Calculated properties

crystal  case  method  remark  impurity segregation energy with respect to the substitutional position in bulk Ir (negative = attractive) [eV]
P in fcc Ir at the Σ = 11 symmetric tilt boundary, GB plane (113), rotation axis [1-10]  substitutional at an Ir site 1.7 Å from the GB plane, one solute per 0.86 nm²  r2SCAN  this method missed its lab check  -0.35